DFT results

In4BSb5 [Imm2], -0.5% biaxial strain in the (001) plane; DFT-PBEsol; density of states within about 0.2 eV of the Fermi level 0.062 states/eV per atom; energy relative to the unstrained cell 0.346 meV/atom; mean in-plane stress, positive in tension -0.352 GPa
In2NSb [R3m]; LAK; density of states within about 0.2 eV of the Fermi level 0.398 states/eV per atom